First-principles data

- copper (Cu) (space group Fm$\bar{3}$m, #225), solute element Mo at the (100)-oriented free surface, Mo embedded in the topmost layer midway between steps, replacing one Cu, Mo–Mo spacing 7.6 Å parallel to the steps, which run along [011] between 11.4 Å terraces on non-reconstructed vicinal (9 $\bar{1}$ 1): DFT-PBEsol (remark: converged only to about 0.04 eV) work function minus that of the bare surface 0.06 eV
- ruthenium (Ru) (space group P6$_3$/mmc, #194), solute element Al at the (0001)-oriented free surface, unreconstructed vicinal (01$\bar{1}$9), alternating A/B steps, avg. terrace width 10.5 Å, substitution site: edge Ru of close-packed A step (square microfacet), 1 Al/8.1 Å of step: DFT-PBEsol (remark: converged only to about 0.04 eV) work function minus that of the bare surface -0.01 eV